Simulation summary

1. InSbTe3 (R3m, rhombohedral), 2D sheet, 2-layer: optB88-vdW (remark: doubtful) electron affinity χ 3.80 eV
2. AuCu3OS (R3m), (11-20) surface, 13.1 Å film: HSE06 theoretical energy band gap 2.17 eV
3. InGaScAlO6 (Cm): LDA (remark: doubtful: the cell and its end members may not have kept one structure) mixing enthalpy with respect to Cm InGaAl2O6 and Cm InGaSc2O6 80.23 meV per atom
4. InGaSSe (P3m1, trigonal): PET-OMAD-S+D3(BJ) (machine-learned potential) ΔHf -0.53 eV per atom
5. (110)-oriented CuSn4 surface (Ccce, orthorhombic), t_film = 11.1 Å: PBEsol work function 4.21 eV
6. ordered Mg0.25Cd0.75O (P-43m, cubic): MACE-MPA-0 (machine-learned potential) ΔHf -1.54 eV per atom
7. InGe14Si3 (P31m, trigonal), near configuration: r2SCAN (remark: doubtful: the reference from which the result counts may be unsound) binding energy Eb of the defect pair (negative for attraction) 0.460 eV
8. Ta3In5 (Im-3m, cubic): r2SCAN (remark: doubtful: it includes the strain energy of another functional's geometry) ΔE_mix vs. Im-3m Ta and Im-3m In 426.0 meV per atom
9. LaGdY10 (Cm, monoclinic): SevenNet-0 (machine-learned potential) speed of sound (shear waves, polycrystal) 1.006 km/s, Debye temperature from elastic constants 106.1 K
10. (100)-oriented Ta2Mo2CN surface (I-4m2, tetragonal), t_film = 6.5 Å: PBEsol E_surf 2.36 J m-2
11. SnSi7 (R3), Al substituting for Sn, 12.5% Al: PBE unit cell dimension a 9.730 Å, c 5.798 Å, mean distance between the dopant and its 4 nearest neighbours 2.505 Å, ΔV_atom/V_atom -0.346 %
12. CsRb3Ga4S8 (C2, monoclinic): PET-OMat-S (machine-learned potential) speed of sound (shear waves, polycrystal) 1.437 km/s, Debye temperature from elastic constants 151.8 K
13. (111)-oriented LuGa3 surface (Pm-3m, cubic), t_film = 7.2 Å: PBEsol (remark: doubtful) DOS within ~0.2 eV of EF 0.584 states/eV per atom
14. KNaGa3 (I4/mmm, tetragonal): r2SCAN (remark: doubtful: the cell and its end members may not have kept one structure) mixing enthalpy with respect to I4/mmm K2Ga3 and I4/mmm Na2Ga3 11.54 meV per atom
15. (0001)-oriented ilmenite magnesium metastannate surface, t_film = 14.1 Å: PBEsol electron affinity χ 3.26 eV
16. (10-10)-oriented wurtzite silicon carbide surface, H-capped slab of thickness 10.7 Å: PBEsol electron affinity χ 2.36 eV